Calculated properties

r²SCAN+D4 predicts that LaAgOSe in P4/nmm has an enthalpy of formation of -2.25 eV per atom.

OFR2 predicts that Re_{Mo} in MoPt2Cu in P4/mmm (substitution level 1/8) has a density of electronic states g(E) within roughly 0.4 eV on either side of the Fermi level of 0.585 states/eV per atom.

HSE06 predicts that Ti4AlSiN2 in P-6m2 has a calculated band-gap energy of 0.00 eV.

r2SCAN gives Co_{Ni} in NiAl7 in Fm-3m (substitution level 1/4) (remark: doubtful) a density of electronic states g(E) within roughly 0.4 eV on either side of the Fermi level of 0.428 states/eV per atom.

PBEsol predicts that S_{Nb}⁰ (13-fold site) in Nb5S2 in P-1 (28-site supercell) has a density of electronic states g(E) within roughly 0.4 eV on either side of the Fermi level of 0.695 states/eV per atom.

HSE06 predicts that the (110) surface of TiNb2Mo in Fm-3m (6.8 Å film) has a work function Φ of 4.67 eV.

vdW-DF2 gives the (0001) facet of Ag7Cu2 in R-3 (film 13.6 angstroms in thickness) (remark: doubtful: it includes the strain energy of another functional's geometry) an E_surf of 0.57 J m⁻².

HSE06 predicts that Cd_{Cr} in AgCrTiS4 in P2/m (substitution level 1/4) has a calculated largest eigenvalue gap in the neighborhood of the Fermi level of 0.467 eV, a net μ_spin per cell of 8 Bohr magnetons and a highest spin moment of any atom of 3.020 Bohr magnetons.